{"formula": "rhombohedral NbHfGe2", "sg": "#166", "xc": "PET-OMat-S (machine-learned potential)", "ΔEf [eV/atom]": -0.36}
{"formula": "rhombohedral Co3FeLi2O8", "sg": "#160", "xc": "DFT (PBE)", "ΔEf [eV/atom]": -1.32}
{"formula": "hexagonal NiCsCl3", "sg": "#194", "xc": "DFT (r2SCAN)", "ΔEf [eV/atom]": -1.60}
{"formula": "PdNiGe", "sg": "P3m1", "xc": "r2SCAN+rVV10", "remark": "doubtful: it includes the strain energy of another functional's geometry", "ΔEf [eV/atom]": -0.27}